Crystal; Symmetry; Functional; Result
Al2 Mn3 Nb1; P4/mmm; hybrid DFT (HSE06); "elastic stiffness coefficient c13 49.48 GPa; elastic stiffness coefficient c33 178.0 GPa; elastic stiffness coefficient c44 77.81 GPa; largest local magnetic moment (spin contribution) 4.045 Bohr magnetons; ν_VRH 0.199; polycrystalline longitudinal sound velocity 5.754 km/s"
Hf3 S5 Se1; R3; optB88-vdW; "elastic stiffness coefficient c13 11.61 GPa; elastic stiffness coefficient c33 42.96 GPa; elastic stiffness coefficient c44 11.49 GPa; ν_VRH 0.227"
CdAlPSe; R3m; DFT (PBEsol); "elastic stiffness coefficient c13 43.41 GPa; elastic stiffness coefficient c33 132.3 GPa; elastic stiffness coefficient c44 24.36 GPa; ν_VRH 0.315; polycrystalline longitudinal sound velocity 4.911 km/s; v_t (polycrystal) 2.550 km/s"
Ga1 In3 N7 Sc3; R3m; DFT (PBEsol); "elastic stiffness coefficient c13 99.82 GPa; elastic stiffness coefficient c33 384.2 GPa; elastic stiffness coefficient c44 100.1 GPa; ν_VRH 0.259; polycrystalline longitudinal sound velocity 7.252 km/s; v_t (polycrystal) 4.138 km/s"